First-principles data

PBEsol+SOC predicts that Co4HfV3 [Im-3m] (remark: doubtful: it includes the strain energy of another functional's geometry) has a mixing enthalpy with respect to Pm-3m CoV and Pm-3m CoHf of 59.61 meV atom⁻¹.